hybrid DFT (HSE06) run on N vacancy with 2 H atoms added near the interface between Al2O3 and GaN(0001), 4.1 Å into the GaN from its (0001) gallium-face interface with Al2O3 (interface 1) (remark: one site in one model; this method missed its lab check) finished: isotropic Ga-69 hyperfine coupling of the atom with the most spin (charge state 0) = 926.4 MHz
hybrid DFT (HSE06) run on arsenic vacancy (V_As) close to the interface of gallium-terminated GaAs(001) with HfO2, d = 1.8 Å from interface 1 on the GaAs side, upper GaAs (001) face with cation termination contacting HfO2, 4×Ga coordination (remark: one site in one model; this method missed its lab check) finished: isotropic Ga-69 hyperfine coupling of the atom with the most spin (charge state +2) = 1678.9 MHz